DFT results

AM05 run on Ti4TaRu5 (P4/mmm), (110) surface, 8.7 Å film (remark: doubtful: it includes the strain energy of another functional's geometry) finished: surface energy per unit area = 2.9 J/m²
LDA run on CaIr2Zr (110) (P4/mmm), 9.1 Å film (remark: doubtful: it includes the strain energy of another functional's geometry) finished: surface energy per unit area = 2.0 J/m²
r2SCAN+D4 run on AgBaInP2 (001) (C2/m), 9.1 Å film finished: surface energy per unit area = 0.4 J/m²
HSE06 run on BaBi2O6 (P-31m), (11-20) surface, 8.4 Å film finished: surface energy per unit area = 0.9 J/m²
HSE03 run on TaIr5 (Cmmm), (010) surface, 11.6 Å film (remark: doubtful: it includes the strain energy of another functional's geometry) finished: surface energy per unit area = 3.0 J/m²
LDA run on tetragonal barium tungsten oxide (001), 12.5 Å film (remark: doubtful: it includes the strain energy of another functional's geometry) finished: surface energy per unit area = 0.5 J/m²
PBEsol run on Fe7GaAl4 (P-3m1), (10-10) surface, 10.5 Å film finished: surface energy per unit area = 2.4 J/m²
sX-LDA run on LiI (Fm-3m), (110) surface, 8.4 Å film (remark: doubtful: it includes the strain energy of another functional's geometry) finished: surface energy per unit area = 0.2 J/m²
r2SCAN run on Ta2W (10-10) (P-3m1), 7.9 Å film finished: surface energy per unit area = 3.3 J/m²
r2SCAN run on CrV8 (100) (I4/mmm), 13.3 Å film finished: surface energy per unit area = 2.6 J/m²
r2SCAN run on GaInSe3 (010) (Cc), 17.9 Å film finished: surface energy per unit area = 0.4 J/m²
MACE-MPA-0 (machine-learned potential) run on CsK2O4Os (100) (I-4m2), 12.8 Å film finished: surface energy per unit area = 0.3 J/m²
HSE06 run on FeOPdTe (101) (P4/nmm), 7.0 Å film (remark: doubtful: it includes the strain energy of another functional's geometry) finished: surface energy per unit area = 0.6 J/m²
HSE12s run on Cs2Cu2SSe (010) (Amm2), 10.7 Å film (remark: doubtful: it includes the strain energy of another functional's geometry) finished: surface energy per unit area = 0.2 J/m²
r2SCAN run on BaSnF6 (barium hexafluorostannate) (Fm-3m), (001) face, 9.1 Å film finished: surface energy per unit area = 0.2 J/m²
MACE-MPA-0 (machine-learned potential) run on ordered Sr0.8Ca0.2O (001) (I4/m), 10.1 Å film finished: surface energy per unit area = 0.5 J/m²
PET-OMat-S (machine-learned potential) run on ScInAl (P-6m2), (11-20) surface, 9.3 Å film finished: surface energy per unit area = 0.8 J/m²
r2SCAN+rVV10 run on AsCoNi (110) (F-43m), 7.6 Å film finished: surface energy per unit area = 1.8 J/m²
PBEsol run on SrO2 (Cmcm), (100) surface, 7.7 Å film finished: surface energy per unit area = 0.4 J/m²
PET-OMat-S (machine-learned potential) run on MoInO4 (P21/c), (001) surface, 3.6 Å film finished: surface energy per unit area = 0.7 J/m²
r2SCAN+SOC run on B2Ta2W (100) (P4/mbm), 15.2 Å film finished: surface energy per unit area = 3.9 J/m²
r2SCAN run on B2NP (110) (Pmc21), 7.5 Å film finished: surface energy per unit area = 0.5 J/m²
HSEsol run on AgCl3Mg (11-20) (R-3), 13.0 Å film (remark: doubtful: it includes the strain energy of another functional's geometry) finished: surface energy per unit area = 0.2 J/m²
r2SCAN run on In3NiRh2Y3 (10-10) (P-62m), 12.8 Å film finished: surface energy per unit area = 1.4 J/m²
PBEsol run on Ag2CaS4Sn (100) (I-42m), 9.2 Å film finished: surface energy per unit area = 0.7 J/m²
r2SCAN run on PtPdAgB (R3m), (11-20) surface, 7.7 Å film finished: surface energy per unit area = 1.4 J/m²
HSE06 run on Br2IK (11-20) (R-3m), 7.9 Å film finished: surface energy per unit area = 0.1 J/m²
HSE03 run on CuPt2Y (100) (I4/mmm), 8.2 Å film (remark: doubtful: it includes the strain energy of another functional's geometry) finished: surface energy per unit area = 1.5 J/m²
r2SCAN+D4 run on Hg2Se4TeZn3 (010) (R3m), 8.4 Å film (remark: doubtful: it includes the strain energy of another functional's geometry) finished: surface energy per unit area = 0.3 J/m²
PBEsol run on YPd2Si (Pnma), (100) surface, 10.9 Å film finished: surface energy per unit area = 1.9 J/m²
r2SCAN+SOC run on B6MoZr2 (10-10) (P6/mmm), 9.3 Å film (remark: doubtful: it includes the strain energy of another functional's geometry) finished: surface energy per unit area = 2.7 J/m²
SevenNet-0 (machine-learned potential) run on Al2PdTi3 (100) (Cmmm), 5.7 Å film finished: surface energy per unit area = 1.7 J/m²